CaCuCl4 in I4/mcm, #140
functional: PBEsol+DMFT
largest long-lived d-shell local moment in the paramagnetic state: 0.124 μ_B
max. d-shell μ_inst: 0.481 μ_B
QP mass enhancement: 1.136

(100)-oriented Sc2MoGa5 surface in I4mm, #107, 9.2 Å thick film
functional: PBEsol+DMFT
largest long-lived d-shell local moment in the paramagnetic state: 0.367 μ_B
max. d-shell μ_inst: 1.836 μ_B
QP mass enhancement: 1.095

Mn2GeI6 in P-31m, #162
functional: PBEsol+DMFT
remark: not the ground state
largest long-lived d-shell local moment in the paramagnetic state: 4.875 μ_B
max. d-shell μ_inst: 4.888 μ_B

FePtPd2 in P4/mmm, #123, V_Pt^{×}, 32-site supercell
functional: PBEsol+DMFT
largest long-lived d-shell local moment in the paramagnetic state: 2.977 μ_B
max. d-shell μ_inst: 3.093 μ_B

NbWSe4 in Pm, #6
functional: PBEsol+DMFT
largest long-lived d-shell local moment in the paramagnetic state: 0.141 μ_B
max. d-shell μ_inst: 1.699 μ_B
QP mass enhancement: 1.065

SrCuO2 in Cmcm, Rb substituting for Sr, 25% Rb
functional: PBEsol+DMFT
largest long-lived d-shell local moment in the paramagnetic state: 0.367 μ_B
max. d-shell μ_inst: 0.878 μ_B

(100)-oriented lead ferrotantalate surface in I4/m, #87, 11.2 Å thick film
functional: PBEsol+DMFT
remark: not the ground state
largest long-lived d-shell local moment in the paramagnetic state: 4.684 μ_B
max. d-shell μ_inst: 4.715 μ_B

Fe4CoGa2 in R-3m, #166
functional: PBEsol+DMFT
largest long-lived d-shell local moment in the paramagnetic state: 2.061 μ_B
max. d-shell μ_inst: 2.466 μ_B

YMn2Ge2 in I4/mmm, neutral Y interstitial, 25-atom cell
functional: PBEsol+DMFT
largest long-lived d-shell local moment in the paramagnetic state: 2.880 μ_B
max. d-shell μ_inst: 3.219 μ_B

MnRu5Ga4 in P4/mmm
functional: PBEsol+DMFT
largest long-lived d-shell local moment in the paramagnetic state: 2.911 μ_B
max. d-shell μ_inst: 3.237 μ_B

Ti2V2AlN3 in P6_3/mmc, #194
functional: PBEsol+DMFT
largest long-lived d-shell local moment in the paramagnetic state: 0.430 μ_B
max. d-shell μ_inst: 1.894 μ_B

HfV2O6 in C2/m, #12, Al_V, 1/6 substitution
functional: PBEsol+DMFT
largest long-lived d-shell local moment in the paramagnetic state: 1.002 μ_B
max. d-shell μ_inst: 1.600 μ_B